DFT results

Within r²SCAN+rVV10, Mg$_2$SnSiAs$_4$ (I$\bar{4}$, tetragonal) is found to have a mass density of 4.08 g/cm^3, a formation energy with respect to competing phases of 3 meV atom⁻¹ and an E$_{coh}$ per atom of 3.42 eV/atom.
Lu$_7$CdW$_4$O$_{24}$ (P1, triclinic) was studied in r²SCAN+U, where its mass density equals 9.45 g/cm^3 and its D(E$_F$) equals 0.452 per eV per atom.